Simulation summary

## AgSnBi (P-43m)
PET-OMat-S (machine-learned potential) results
volume: 28.0 Å³/atom

## Mg2AgBr5 (Cmcm)
HSE06 results
density: 4.097 g/cm³
mean distance to the nearest neighbour: 2.621 Å
lattice constant a: 5.166 Å
lattice constant b: 13.02 Å
lattice constant c: 13.40 Å
mean distance from the Br site to its first shell of neighbours: 2.672 Å

## chromium diarsenide (Pnn2), at 5 GPa
N12 results
volume: 15.4 Å³/atom

## LiMnAs (P4/nmm), +1% biaxial strain in the (100) plane, other dimensions held
GGA-PBEsol results
remark: doubtful: the gap is so narrow that the bands may be crossed or inverted
calculated band gap: 0.09 eV